Simulation summary

Within HSE06 on r²SCAN geometries, an In atom (bonded to 5 O; 3.97 Å from the defect) at an O vacancy holding two H (charge 0; as two H on metals; the missing O was bonded to 3 In; nearest metals In at 1.8 Å, In at 2.3 Å, In at 2.4 Å, In at 3.1 Å and In at 3.3 Å) in amorphous ternary oxide containing indium and zinc in a mole ratio of 5 to 1 (remark: such values missed their lab check, which had only other elements; a learned potential made the glass) is found to have a C_Q(¹¹⁵In) of -171 MHz.

An In atom (bonded to 5 O; 3.67 Å from the defect) at an O vacancy with one H 2.8 Å away (charge -1; as H on metal; the missing O was bonded to 3 In; the metals nearest to the vacant site are In at 1.6 Å, In at 1.8 Å, In at 2.3 Å, In at 3.2 Å and Ga at 3.6 Å) in amorphous 3:1:1 indium-gallium-zinc oxide was studied in HSE06 on r²SCAN geometries (remark: such values missed their lab check, which had only other elements; a learned potential made the glass; it may ionize in a larger cell; metals trap two of the electrons, and in HSE06 such forms are almost never as stable as charge +1), where its C_Q(¹¹⁵In) equals 313 MHz.